1. rock-salt SiC in Fm-3m: SevenNet-0 (machine-learned potential) total-energy difference E − E_P63mc 736.5 meV atom⁻¹